NaGdMnF6 (P3)
functional: PBE
volume per atom: 12.6 Å^3/atom

orthorhombic MnSrCs4Se4 (I222)
functional: PBE
mass density: 3.95 g/cm3
energy above the convex hull of competing phases: 58 meV/atom
cohesive energy of the solid: 3.06 eV atom⁻¹

monoclinic BiAgNa2O4 (P21/m)
functional: r2SCAN
formation enthalpy: -1.18 eV atom⁻¹

CaAgAl (Pnma)
functional: r2SCAN
volume per atom: 22.1 Å^3/atom

monoclinic Re2Nd3B10 (P2/m)
functional: PBE
mass density: 8.74 g/cm3
energy above the convex hull of competing phases: 117 meV/atom
density of states at the Fermi energy: 0.24 per eV per atom

monoclinic Ir11Gd2B7 (Pm)
functional: r2SCAN
volume per atom: 12.8 Å^3/atom

tetragonal UNa3F8 (I4/mmm)
functional: r2SCAN
mass density: 4.84 g/cm3
energy above the convex hull of competing phases: -29 meV/atom
cohesive energy of the solid: 4.77 eV atom⁻¹

tetragonal Pb6NdLi (P4/mmm)
functional: r2SCAN
formation enthalpy: -0.31 eV atom⁻¹